Computed values

When a neutral P vacancy defect (site 1 of 2) in monoclinic ordered AlP0.4As0.6 (space group Cm) (30-atom simulation cell, with respect to the elemental phases) is calculated with PBEsol, the formation energy is 4.10 eV.